Computed values

Formula	Space group	Case	Method	Result
CoSe (cobalt monoselenide)	R3m	(11-20)-oriented surface, no spin	DFT (PBEsol)	surface energy 0.53 J/m^2
Ni<sub>4</sub>Al<sub>2</sub>Ti<sub>9</sub>O<sub>25</sub>	P2<sub>1</sub>	-	r²SCAN+U	average volume per atom 11.1 Å³ per atom